First-principles data

Q: What does DFT (PBEsol) give for AlBiO3 in R3?
A: The volume is 12.2 A^3/atom.

Q: What does DFT (PBEsol) give for Nb2HfN3 in P4/mmm (under 3 GPa)?
A: The volume is 10.7 A^3/atom.

Q: What does MACE-MPA-0 (machine-learned potential) give for Nb2YLaO8 in C2 (+4.5% (010) biaxial strain)?
A: The volume is 14.3 A^3/atom.

Q: What does MACE-MPA-0 (machine-learned potential) give for AgSb2 in P21/c?
A: The volume is 30.7 A^3/atom.

Task: estimate the PET-OMAD-S (machine-learned potential) result for NbV2N3 in P-6 (+2.25% (0001) biaxial strain).
Answer: volume 10.3 A^3/atom

Task: estimate the rev-vdW-DF2 result for Ga2AlB3N6 in R3 (at 1.5 GPa).
Answer: volume 10.9 A^3/atom

Task: estimate the PET-MAD-S 1.6+D3(BJ) (machine-learned potential) result for TiSi2O6 in C222 (-1.2% (100) biaxial strain).
Answer: volume 15.3 A^3/atom

Q: What does DFT (PBE) give for Mg5CdO6 in Cm?
A: The volume is 13.1 A^3/atom.

Task: estimate the DFT (PBEsol) result for NbTiSr2O6 in P4/mmm.
Answer: volume 12.4 A^3/atom

Q: What does SevenNet-0 (machine-learned potential) give for Ti2NbHfO8 in Pmmm (-1% (001) biaxial strain)?
A: The volume is 11.4 A^3/atom.

Q: What does PET-MAD-S 1.6 (machine-learned potential) give for Ti5SiN8 in F-43m (+1% (001) biaxial strain)?
A: The volume is 10.5 A^3/atom.

Task: estimate the PBE+D3(BJ) result for ordered W0.75Mo0.25Se1.5Te0.5 in Pm (-0.8% (001) biaxial strain).
Answer: volume 20.7 A^3/atom